Computed values

HSE06 hybrid DFT run on alpha-quartz silicon(IV) oxide, Mg dopant on a Si site neighboring a C dopant on an O site (MgSi–CO), charge -1, spin 1/2, about C1 symmetry, nucleus: O with 2 Si at 1.59 to 1.63 Å, 2.87 Å from the atom with the most spin finished: smallest-magnitude principal value of the ¹⁷O hyperfine tensor = -16.4 MHz, oxygen-17 hyperfine interaction tensor eigenvalue with the middle absolute value = -16.7 MHz, ¹⁷O principal hyperfine coupling constant (largest in magnitude) = -24.2 MHz, core contribution to the ¹⁷O Fermi contact term = 1.52 MHz